Calculated properties

With DFT (PBEsol), we obtain for ordered Mg0.5Zn0.5S0.75Te0.25 (R3m) a G_VRH of 17.39 GPa, a Young's modulus E in the Hill approximation of 47.36 GPa, a single-crystal elastic constant C11 of 90.28 GPa, a single-crystal elastic constant C12 of 40.25 GPa and a single-crystal elastic constant C13 of 35.84 GPa.
With N12, we obtain for TaCu5 (P-62m) a DOS within ~0.2 eV of E_F of 0.427 states/eV per atom.
With r2SCAN meta-GGA, we obtain for B8 AlP (at a pressure of 2 GPa) a relative volume change of -1.671 %.
Calculations on Tl3SbS3 (Cm) (constrained to the In3SbS3 lattice) with r2SCAN meta-GGA yield a calculated E_gap of 0.00 eV. In the lab, unstrained Tl3SbS3 (R3m) shows a band gap of 1.8 eV.
Calculations on Mg2Sc2Co (I4/mmm) with SOGGA11 yield a total magnetic moment per atom of 0.13 μB per atom.
With DD-RSH-CAM, we obtain for ordered Cd0.5Hg0.25Zn0.25Se (P3m1) a calculated E_gap of 1.35 eV.
Calculations on Rb2CaCdF6 (Fm-3m) with r2SCAN meta-GGA yield a min. optical phonon freq. at Γ (imag. as negative) of -49.14 cm⁻¹, an average ε_∞ of 2.169, a static refractive index n(0) averaged over directions of 1.473 and a refractive index difference n_e − n_o of 0.000.
With r2SCAN0+SOC, we obtain for Sr4ZnO5 (I4/mmm) a calculated minimum direct band gap of 4.960 eV.